PBE+D3(BJ) run on trigonal Pt₃TiS₆Se₂ (P3m1, No. 156) (remark: doubtful) finished: density of states within about 0.4 eV of the Fermi level = 0.229 states/eV per atom